| formula | symmetry | functional | mean Bader effective charge QB of Ca [e] | mean Bader effective charge QB of Pd [e] | mean Bader effective charge QB of Zn [e] | mean Bader effective charge QB of Ge [e] |
|---|---|---|---|---|---|---|
| Ca2PdZn3Ge4 | P-4m2 | r2SCAN meta-GGA | 1.42 | -0.68 | 0.01 | -0.55 |